First-principles data

| compound | space group | system | functional | remark | result |
|---|---|---|---|---|---|
| CoSeSi | P2₁/c | - | r2SCAN+rVV10 | - | formation energy per atom -0.27 eV per atom |
| Ni2(SeO3)F2 | Pnma | temperature: 300 | Boltzmann equation in PET-OMat, on a structure that the potential relaxed and DFT didn't | without scattering by spins | lattice thermal conductivity along the b axis at 300 K from the Boltzmann transport equation with a machine-learning potential 5.93 W/m·K; c-axis lattice thermal conductivity at 300 K from the Boltzmann transport equation with a machine-learned potential 4.72 W/m·K |
| Al₂AsBi₃GaIn | Cm | - | DFT-r2SCAN | - | formation energy per atom -0.12 eV per atom |
| C₄NNb₅ | C2/m | - | anisotropic Eliashberg theory in r2SCAN | - | T_c (anisotropic Eliashberg, r2SCAN) 20.0 K |
| KTaTe₂ | P6₃/mmc | - | DFT-HSE06 | - | calculated band gap E_g 1.01 eV |
| WMoSe2S2 | Pmc21 | - | r2SCAN+rVV10 | - | cell volume per atom 19.3 A^3/atom |
| InNaTe₂ | I4̄2d | - | r2SCAN+rVV10 | - | formation energy per atom -0.71 eV per atom |
| BiInNaSb₃ | Pnma | temperature: 600, bands: hse06, doping: 19 | Boltzmann transport at a constant relaxation time (r2SCAN's bands fitted to HSE06's, with spin-orbit coupling) | - | thermoelectric power from the band structure alone for 10¹⁹ electrons/cm³ at 600 K -316 μV/K; transport effective mass at an electron density of 10¹⁹ cm⁻³ and 600 K 0.30 m₀; Fermi surface complexity factor at an electron concentration of 10¹⁹ cm⁻³ and 600 K 2.9; (S²σ)_max for electron doping (CRTA, τ = 10 fs, T = 600 K) 22.1 μW/(cm K²); doping-optimised n-type power factor along the most favourable axis at 600 K for a 10 fs scattering time 43.9 μW/(cm K²); peak σS² along the most favorable axis relative to σS² along the least favorable axis at equal n-type doping (600 K) 14.9 |
| CsP₂Pd₂ | I4/mmm | - | DFT-r2SCAN | - | shear modulus 21 GPa; tensile modulus 53 GPa |
| tetragonal zirconium oxide sulfide | P4/nmm | - | HSE06 with spin-orbit coupling where it matters, at 300 K | - | HSE06 hole DOS mass 0.61 m₀; m*_DOS,e (HSE06) 0.43 m₀ |
| GaHf₃N | Cmcm | - | DFT-PBEsol | - | cell volume per atom 16.0 A^3/atom |
| BiMnO₅Ti | Pbam | - | r2SCAN+U | - | calculated band gap E_g 1.26 eV |
| ZrOsTe | F-43m | - | DFT-r2SCAN | - | formation energy per atom -0.55 eV per atom |
| polonium(VI) oxide | R3̄c | - | DFT-r2SCAN | - | ρ 7.87 g/cm^3; energy of cohesion 3.14 eV per atom |
| Ca6LaN2 | P-3m1 | (0001) surface | r2SCAN+rVV10 | - | γ_surf 0.54 J m-2 |
| CaMg₂P₂ | P3̄m1 | - | r2SCANh | - | calculated minimum vertical gap between the valence and conduction bands 3.33 eV; ρ 2.32 g/cm^3; E_hull (compound itself excluded from the hull) -111 meV atom⁻¹ |
| Y9Bi2Te8 | R-3m | - | r2SCAN+rVV10 | - | calculated band gap E_g 0.00 eV |
| CaGeLi₂SnTe₄ | Cm | - | r2SCANh | - | formation energy per atom -0.86 eV per atom |
| zirconium pyrovanadate | C2/c | - | DFT-r2SCAN | - | total magnetic moment per atom 0.00 μB/atom |
| O₆Sn₃W | C2/c | - | r2SCAN with the gap of HSE06, with independent particles | - | film extinction coefficient at 193 nm 1.29; refractive index n of the film at 193 nm 2.14 |
| PdY | Cmcm | - | DFT-r2SCAN | - | ρ 7.27 g/cm^3; E_hull (compound itself excluded from the hull) -62 meV atom⁻¹; energy of cohesion 5.03 eV per atom; Fermi-level density of states 0.65 per eV per atom |
| RaSe₃Zr | P6₃cm | - | r2SCAN+rVV10 | - | ρ 6.25 g/cm^3; E_hull (compound itself excluded from the hull) 12 meV atom⁻¹; energy of cohesion 5.05 eV per atom |
| Sr2Pd | Pnma | - | DFT-r2SCAN | - | formation energy per atom -0.41 eV per atom |
| Sr2HfSe4 | Pbam | temperature: 300 | r2SCAN+rVV10 | - | r2SCAN BTE lattice thermal conductivity along c at 300 K 2.49 W/m·K |